When Pd5Pt4Au (P4/mmm, tetragonal) is calculated with r²SCAN, the orbital-resolved DOS at EF for Pd 4d (eV⁻¹ per Pd atom) is 1.32, the orbital-resolved DOS at EF for Pt 5d (eV⁻¹ per Pt atom) is 1.51 and the orbital-resolved DOS at EF for Au 5d (eV⁻¹ per Au atom) is 0.20.